{"formula": "Mo2P3F3", "sg": "Cmmm", "xc": "DFT (PBE)", "bulk modulus [GPa]": 95}
{"formula": "tetragonal Na2TaNbO6", "sg": "P4/mmm, #123", "xc": "RPBE", "bulk modulus [GPa]": 182}